Crystal & Symmetry & Theory & Computed min. direct gap [eV] & Crystal density [g/cm³] & Signed distance to the hull of all other phases (positive above) [meV per atom] \\
\hline
Ti2Sn3O10 & P21 & hybrid DFT (HSE06) & 3.49 & 5.95 & 30 \\